tetragonal Sr2FeNbO6 (P4/mmm)
functional: r2SCAN
density of states within about 0.2 eV of the Fermi energy: 0.139 states/eV per atom
degree of spin polarisation around E_F: -49.41 %
largest local spin magnetic moment μ_spin: 4.017 Bohr magnetons

hexagonal MgZn2O3 (P6_3mc)
functional: AM05
remark: doubtful: it includes the strain energy of another functional's geometry
total energy minus that of the P3m1 configuration in which 33% of pairs are unlike: 0.183 meV per atom